DFT-HSE06 run on Zr-Au-In compound ZrAuIn in F-43m, no. 216, Cd_In, 1 in every 8 substituted finished: calculated gap between filled and empty levels = 0.000 eV
WC run on Mg-Rh-Cu compound Mg3RhCu2, (110) film, ≈9 Å thick, Mg → In substitution at the outermost Mg sites finished: work function = 4.39 eV
DFT-HSE06 run on Co-Pd compound Co3Pd, (0001) film, film thickness ~8 Å finished: density of states within about 0.2 eV of the Fermi level = 0.291 states/eV per atom, spin polarisation near the Fermi level = -20.25 %, largest spin moment on one atom = 2.278 μB
PBEsol+SOC run on α-nickel(II) molybdate, Si_Ni (site 2 of 2), 1 in every 4 substituted finished: net spin moment of the cell = 3.996 μB, largest spin moment on one atom = 1.317 μB, largest orbital moment on one atom, in size = 0.119 μB